DFT results

An ordered monolayer of the phosphonic acid C10H6F17O3P (R-PO(OH)2 → RPO3H* + ½ H2, R = 1H,1H,2H,2H-perfluorodecyl) on unmodified nickel (111) (3.21 molecules per nm², 1 per cell) was studied in BEEF-vdW on rev-vdW-DF2 geometries (remark: not checked against measurements; uncertain by about 0.2 μB), where its adsorbate-induced shift in the spin moment of the FM slab equals 0.2 μB per molecule.
Within r2SCAN meta-GGA, N_O near the interface of the SiO₂-capped polar faces of Al₀.₂₅Ga₀.₇₅N (2.5 Å into the amorphous SiO2 from interface 2, the N face, (000-1), of Al0.25Ga0.75N against SiO2, at a site bonded to 2 Si) (remark: one site in one model; shallow levels aren't counted; includes a wider rearrangement of the stack) is found to have a thermodynamically stable charge state for EF at the Al₀.₂₅Ga₀.₇₅N valence band maximum of 2 e and a charge state with the lowest formation energy for EF at the CBM of Al₀.₂₅Ga₀.₇₅N of -1 e.
A Si atom (in C2H6ClSi; bonded to 2 C and Cl, and to O of the surface) of reacted SiMe2Cl2 (split into C2H6ClSi (on O) and Cl (on Al)) on bare (0001) surface of α-Al₂O₃ (coverage 0.73 per nm²) was studied in PBEsol ΔSCF on r²SCAN+rVV10 geometries (remark: not checked against measurements; other products may be lower), where its core-level Si 2p3/2 binding-energy shift (relative to Si bonded to 2 C and 2 Cl in gaseous SiMe2Cl2) equals -1.21 eV.
SiH₂Cl₂(ads) → SiH₂Cl(ads) + Cl(ads) on iPr-amd-precovered (1.3 nm⁻²) Co/Si-terminated CoSi(100) (1.56 nm² cell, iPr-amd: N,N'-diisopropylacetamidinate) was studied in RPBE//rev-vdW-DF2 (remark: it may split as it lands; the barrier may be too high, as the path starts above the reactants' lowest state), where its intrinsic activation energy of the surface step, from the adsorbed reactant equals 0.64 eV.
Within HSE06 on r²SCAN+rVV10 geometries, w-ZnO with 4.17% Hf and 4.17% compensating vacancies on the cation sublattice (stress-free, one quasi-random Zn44Hf2O48 cell, lowest unconstrained path found for polarization reversal in 48 formula units) (remark: not checked against measurements) is found to have a polarization reversal barrier of 80.7 meV per formula unit.
Within r²SCAN+rVV10//rev-vdW-DF2, the surface reaction CH₃CH(CH₃)OH_ads → CH₃CH(CH₃)O_ads + H_ads on Ti₅Si₃(0001), Si/Ti termination (remark: not checked against measurements; run without spin, with rev-vdW-DF2's change with spin added; the program warned about an electronic state) is found to have a ΔEr (each adsorbed species calculated separately) of -3.12 eV.
Al in place of Hf at the 180° domain wall on (010) in polar orthorhombic (Pca21) HfO2 (with the tetragonal pattern kept and the polar layers in register, at -1% biaxial strain across the polar axis, charge -1, defect at (0, 0, 0) of the non-polar parent's cell, one defect per 53 Å² of wall, wall moving with oxygen staying in its cation tetrahedron) was studied in LDA on r²SCAN+rVV10 geometries (remark: not checked against measurements; may be far too low, as this method favours a form midway through the step), where its clean-wall barrier for an equal wall area equals 0.128 eV.
The complex formed by a missing sulfur atom and a carbon substitutional on sulfur in 2H-WS₂ (P6₃/mmc) (2H polytype, at the measured lattice, charge -1, Cs but nearly C3v symmetry, atom: the defect's C, with 3 W as neighbours) was studied in r2SCAN meta-GGA, where its Einstein frequency along the stiffest axis (all other atoms fixed) equals 763 cm^-1, its single-atom vibrational frequency along the axis of intermediate stiffness with all other atoms frozen equals 757 cm^-1 and its single-atom vibrational frequency in the softest direction with all other atoms frozen equals 522 cm^-1.
the aqueous cleavage of the Si-O bond of Si(OH)3-OH by F⁻ (no further explicit waters, etchant at 1 mol/L, associative path) was studied in ωB97M-V/SMD//B3LYP-D4 (remark: this method missed its lab check; the change with temperature is unreliable; with so few waters the barrier may be far off), where its activation free energy at 80 °C (largest rise from the reactants or any earlier minimum) equals 61.7 kJ/mol and its log10 of the pseudo-first-order Eyring rate constant per bond in s⁻¹ at 80 °C and 1 mol/L etchant equals 3.7.
Within rev-vdW-DF2, adsorbed H atom on PtSi(011) (setting b < a < c) with Si termination and a precoverage of 3.8 CH₃ per nm² (1.58 nm² cell) (remark: this method missed its lab check on clean surfaces) is found to have a formation energy w.r.t. H₂ gas of -0.63 eV and a ΔE_ads relative to the clean surface (positive = weaker adsorption) of 0.01 eV.
N on O's site next to Zn on Ga's site in β-Ga2O3 (C2/m) (charge +2, at a 4-fold site of Ga and a 3-fold site of O, C1 symmetry) was studied in RPBE at r²SCAN's lattice, where its nitrogen–oxygen bond distance in the defect center equals 1.280 Å.
Within HISS, a copper substitutional on hafnium in hafnon (HfSiO₄) (net spin 1 μB at charge -2 and 0 μB at charge -3) (remark: such values missed their lab check) is found to have a lattice relaxation energy in charge state -2, starting from the relaxed structure of charge state -3 of 1.10 eV, a mean number of phonons emitted (Huang–Rhys factor) on relaxing in charge state -2 from the charge -3 geometry of 24, an effective vibrational quantum ħΩ at charge -2 along the generalized coordinate Q between charge states -2 and -3 of 38 meV, a lattice relaxation energy in charge state -3, starting from the relaxed structure of charge state -2 of 1.08 eV, a mean number of phonons emitted (Huang–Rhys factor) on relaxing in charge state -3 from the charge -2 geometry of 25 and an effective vibrational quantum ħΩ at charge -3 along the generalized coordinate Q between charge states -2 and -3 of 36 meV.